Simulation summary

crystal, functional, density of states within about 0.2 eV of the Fermi level [states/eV per atom], mean Fermi velocity [10⁵ m/s]
face-centered cubic palladium, rSCAN, 2.065, 2.924